Calculated properties

orthorhombic MnCoNi2 (Pmmm), biaxially strained by +1.5% in the (001) plane, cell otherwise fixed | MEAM (force field) | elastic strain energy: 6.472 meV/atom | mean in-plane stress σ∥ (positive = tensile): 5.886 GPa
monoclinic Sb2Ga2SSe5 (Cm), ε_[001] = +1.5%, uniaxial | rev-vdW-DF2 | elastic strain energy: 0.918 meV/atom | uniaxial stress (tension positive): 0.870 GPa
orthorhombic Ni5Ag3 (Fmmm), -3.6% axial strain along [100] at fixed cross-section | PET-OMat-S (machine-learned potential) | elastic strain energy: 14.65 meV/atom | uniaxial stress (tension positive): -10.53 GPa
monoclinic CdSiO3 (P2_1/c), +2% axial strain along [010] at fixed cross-section | PET-OMat-S+D3(BJ) (machine-learned potential) | elastic strain energy: 3.170 meV/atom | uniaxial stress (tension positive): 3.745 GPa
tetragonal Ge (P4_32_12), +1.5% biaxial strain parallel to (100) | PET-OMat-S (machine-learned potential) | elastic strain energy: 3.810 meV/atom | mean in-plane stress σ∥ (positive = tensile): 1.781 GPa
tetragonal Rb2CaMgSb2 (P-4m2), ε_[001] = +0.5%, uniaxial | PBEsol | elastic strain energy: 0.063 meV/atom | uniaxial stress (tension positive): 0.126 GPa
CeRu2As2 (I4/mmm), +1% biaxial strain in the (001) plane | PET-OMat-S (machine-learned potential) | elastic strain energy: 2.357 meV/atom | mean in-plane stress σ∥ (positive = tensile): 2.074 GPa
YWO4 (Cmmm), +1.5% biaxial strain in the (010) plane | SevenNet-l3i5 (machine-learned potential) | elastic strain energy: 8.535 meV/atom | mean in-plane stress σ∥ (positive = tensile): 6.495 GPa